Calculated properties

r2SCAN + T-matrix and Boltzmann transport predicts that a scandium dopant on a gallium site in beta-gallium sesquioxide in C2/m (octahedral Ga site, neutral, 1e20 defects/cm³) (remark: this method missed its lab check; the longest shear waves are probably too slow) has an average mass-only phonon-defect scattering rate at 1 THz of 0.0099 ns⁻¹.